Calculated properties

Formula, Space group, Case, Theory, Result, observed
HfZr7, Immm, -, DFT (r2SCAN), crystallographic density Dx 7.34 g/cc; E_compound − E_competing phases 36 meV/atom; cohesive energy Ec 5.75 eV/atom; electronic DOS g(EF) 1.01 per eV per atom, -
La3IrCu5, P-6m2, -, DFT (r2SCAN), crystallographic density Dx 8.19 g/cc; E_compound − E_competing phases 33 meV/atom; cohesive energy Ec 4.56 eV/atom; electronic DOS g(EF) 0.63 per eV per atom, -
AgOTf, R-3, -, r2SCAN+rVV10, crystallographic density Dx 3.43 g/cc; E_compound − E_competing phases 127 meV/atom; cohesive energy Ec 4.15 eV/atom, -
Y4GaSe3, Pm-3m, -, r2SCAN+rVV10, crystallographic density Dx 5.71 g/cc; E_compound − E_competing phases 4 meV/atom; cohesive energy Ec 5.35 eV/atom; electronic DOS g(EF) 0.27 per eV per atom, -
Mg4AuTi5O16, P1, -, DFT (r2SCAN), crystallographic density Dx 4.53 g/cc; E_compound − E_competing phases 97 meV/atom; cohesive energy Ec 5.84 eV/atom, -
scheelite-type LiBiF4, -, -, r2SCAN+rVV10, crystallographic density Dx 6.31 g/cc; E_compound − E_competing phases 11 meV/atom; cohesive energy Ec 4.12 eV/atom, -
Mg2HgSe3, Cmc21, -, r2SCAN+rVV10, crystallographic density Dx 5.00 g/cc; E_compound − E_competing phases 29 meV/atom; cohesive energy Ec 3.11 eV/atom, -
TiSe5, Cmcm, -, r2SCAN+D4, crystallographic density Dx 4.98 g/cc; E_compound − E_competing phases 5 meV/atom; electronic DOS g(EF) 0.01 per eV per atom, -
La2AlTe, Cmcm, -, DFT (r2SCAN), crystallographic density Dx 5.53 g/cc; E_compound − E_competing phases 26 meV/atom; cohesive energy Ec 4.56 eV/atom; electronic DOS g(EF) 0.54 per eV per atom, -
Ta2ReTc, Fm-3m, -, DFT (r2SCAN), crystallographic density Dx 16.69 g/cc; E_compound − E_competing phases -2 meV/atom; cohesive energy Ec 7.97 eV/atom; electronic DOS g(EF) 0.24 per eV per atom, -
CuCd8Sb15, P1, -, r2SCAN+rVV10, crystallographic density Dx 6.28 g/cc; E_compound − E_competing phases 91 meV/atom; cohesive energy Ec 2.31 eV/atom, -
La3BiO6, P21/m, -, DFT (r2SCAN), crystallographic density Dx 7.39 g/cc; cohesive energy Ec 6.18 eV/atom, -
Sc11Nb3O24, P1, -, DFT (r2SCAN), crystallographic density Dx 4.45 g/cc; E_compound − E_competing phases 8 meV/atom; cohesive energy Ec 7.08 eV/atom, -
Al16Ge6O32(BO4)(AsO4), Pm, spin-paired calculation, DFT (r2SCAN), crystallographic density Dx 3.72 g/cc; cohesive energy Ec 5.91 eV/atom, -
MnAlSiO5, Pnma, -, r2SCAN+U, crystallographic density Dx 3.45 g/cc; E_compound − E_competing phases 31 meV/atom, -
Zr2Ni21B6, Fm-3m, -, DFT (r2SCAN), crystallographic density Dx 8.50 g/cc; E_compound − E_competing phases -14 meV/atom; cohesive energy Ec 5.41 eV/atom; electronic DOS g(EF) 0.66 per eV per atom, -
La7CrTi8Sb8O48, P312, -, r2SCANh, crystallographic density Dx 5.59 g/cc; E_compound − E_competing phases 49 meV/atom, -
La3Si, P42/n, -, DFT (PBEsol), crystallographic density Dx 6.34 g/cc; E_compound − E_competing phases 9 meV/atom; electronic DOS g(EF) 1.10 per eV per atom, -
natroxalate (disodium oxalate), -, -, r2SCAN+rVV10, crystallographic density Dx 2.45 g/cc; E_compound − E_competing phases 23 meV/atom; cohesive energy Ec 5.31 eV/atom, -
CuInSeS, I212121, -, DFT (r2SCAN), crystallographic density Dx 5.27 g/cc; E_compound − E_competing phases 5 meV/atom; cohesive energy Ec 3.54 eV/atom, -
HgCrTeO6, C2/c, -, r2SCAN+rVV10, crystallographic density Dx 6.96 g/cc; E_compound − E_competing phases 17 meV/atom; cohesive energy Ec 4.01 eV/atom, -
1T-TiSe2, P-3m1, -, r2SCAN+D4, crystallographic density Dx 5.10 g/cc; E_compound − E_competing phases -42 meV/atom; electronic DOS g(EF) 0.16 per eV per atom, density 5.26 g/cm³ (hexagonal)
BaY2S4, Pnma, -, DFT (r2SCAN), crystallographic density Dx 4.07 g/cc; E_compound − E_competing phases -74 meV/atom; cohesive energy Ec 5.64 eV/atom, "density 4.03 g/cm³ (CaFe2O4 type, X-ray density)"
OsIn3, P42/mnm, -, r2SCAN+rVV10, crystallographic density Dx 9.88 g/cc; cohesive energy Ec 4.18 eV/atom, -
MnIn8Ga7Al16O48, C2, -, DFT (r2SCAN), crystallographic density Dx 4.78 g/cc; E_compound − E_competing phases 113 meV/atom; cohesive energy Ec 5.48 eV/atom, -
Tm2TiO5, Cmcm, -, DFT (r2SCAN), crystallographic density Dx 6.93 g/cc; E_compound − E_competing phases 80 meV/atom, -
Lu2Ni4SiP3, P4mm, -, DFT (r2SCAN), crystallographic density Dx 8.60 g/cc; E_compound − E_competing phases 30 meV/atom; cohesive energy Ec 5.21 eV/atom; electronic DOS g(EF) 0.34 per eV per atom, -
ScRuP, Pnma, -, DFT (r2SCAN), crystallographic density Dx 6.51 g/cc; E_compound − E_competing phases 57 meV/atom; cohesive energy Ec 5.80 eV/atom; electronic DOS g(EF) 0.33 per eV per atom, -
TaNi6Al, P63/mmc, -, DFT (r2SCAN), crystallographic density Dx 10.16 g/cc; E_compound − E_competing phases 9 meV/atom; cohesive energy Ec 5.34 eV/atom; electronic DOS g(EF) 0.15 per eV per atom, -
Ca2MnF6, P-3m1, -, r2SCAN+U, crystallographic density Dx 3.60 g/cc; E_compound − E_competing phases 17 meV/atom, -
Tl3VO4, Imm2, -, DFT (r2SCAN), crystallographic density Dx 7.68 g/cc; E_compound − E_competing phases 7 meV/atom; cohesive energy Ec 4.45 eV/atom, -
antiperovskite Ca3AuN, -, -, DFT (r2SCAN), crystallographic density Dx 4.96 g/cc; E_compound − E_competing phases 34 meV/atom; cohesive energy Ec 3.74 eV/atom; electronic DOS g(EF) 0.49 per eV per atom, -